At the r2SCAN level, Zr20Ru4Sb8H in P1 (spin polarization neglected) shows a theoretical bandgap energy of 0.00 eV. At the the study of doping limits (r2SCAN, against HSE06's band edges) level, Hf3SnO8 in P2 shows an n-type pinning energy below the CBM of 0.82 eV and an E_F − E_V at the p-type doping limit of 1.14 eV. According to r2SCAN+rVV10, BiSbTe3 in P2/m has a ΔH_f of -0.20 eV atom⁻¹. At the r2SCAN+rVV10 level, Nb2Co3Ge in P6_3/mmc shows a K_0 of 203 GPa. At the r2SCAN level, Zr5Hg3 in P4/mmm shows a ρ_calc of 10.01 g/cc, a formation energy ΔE_cp relative to the most competing phases of 20 meV/atom, a cohesive energy E_c of 3.94 eV atom⁻¹ and a N(E_F) of 0.89 per eV per atom. According to r2SCAN, the (001) face of Sc2Ni6Ge in C2/m (remark: on (001), next to Ni and Sc) has a ΔE‡_diss(CO2*, r²SCAN) of 0.90 eV, an adsorption energy ΔE_ads of CO2 dissociated into neighboring fragments, calculated with r2SCAN of -1.63 eV and a r2SCAN transition-state energy for CO2 dissociation of -1.21 eV. According to RPBE, the (111) face of double perovskite Ba2CoMoO6 (slab: large) has an OH adsorption energy (RPBE) of -0.372 eV. According to r2SCAN+rVV10, Bi3AuSe2 in Cmmm has a net spin moment of 0.00 μB per atom. According to band alignment in G0W0 (on r2SCAN's bands), the (0001) face of MgSb2Te4 in R-3m has a G₀W₀ ionisation potential (IP) of 5.18 eV, an E_vac − E_CBM (G_0W_0) of 4.32 eV, an E_CBM − E(H⁺/H₂) at pH 7 (G0W0, vacuum energy scale) of -0.29 eV, an E(O2/H2O) − E_VBM (G0W0, pH 7) of -0.08 eV and a lower of the G0W0 driving forces for HER and OER on the most stable facet at pH 7 of -0.29 eV. At the r2SCAN level, NaBa3Ir2O9 in P63/mmc shows a theoretical smallest valence-to-conduction band separation at the same k-point of 0.44 eV. According to DD-r2SCANH with spin-orbit coupling, CsNbB2O6 in Pmn2_1 has an offset of the lowest direct gap above the band gap computed with DD-r²SCANH of 0.30 eV. At the an optimally tuned hybrid (PBE-based) level, YZrF7 in P21 shows a tuned short-range Fock exchange fraction α of 43.8 % and a position variance ⟨r²⟩ − ⟨r⟩² of the tuning Wannier function of 0.58 Å².